DFT results

With r2SCAN+rVV10, we obtain for the reaction Zr-O + H2 → Zr-H + H-O of one molecule with one Zr-O bond in amorphous ZrO2 (at one 2.12 Å bond picked as typical, with the attacked Zr bonded to 7 O, and the leaving O to 3 Zr at angles of 107° and 108° to the bond, with the molecule beside it, before it reacts) (remark: a learned potential made the glass) a r(Zr_attacked–O_leaving) of 2.17 Å, a r(Zr_attacked–H_mol) for the molecule's attacking atom of 2.40 Å, a H(attacking)–H(transferred) distance of 0.75 Å and an O···H distance (leaving atom to transferred atom) of 2.23 Å.
With r2SCAN+rVV10, we obtain for the reaction Zr-O + H2O → Zr-OH + H-O of one molecule with one Zr-O bond in a-Zr₂Al₂O₇ (product structure, from one representative bond of length 2.06 Å between the attacked Zr (bound to 8 O) and the departing O (bound to 3 Zr, at 111° and 121° to the bond)) (remark: a learned potential made the glass; other bonds change too; the attacked bond doesn't fully break) a r(Zr_attacked–O_leaving) of 2.12 Å, a Zr–O distance (attacked atom to the molecule's O) of 2.16 Å, an O(molecule)–H(transferred) distance of 3.35 Å and an O···H distance (leaving atom to transferred atom) of 0.98 Å.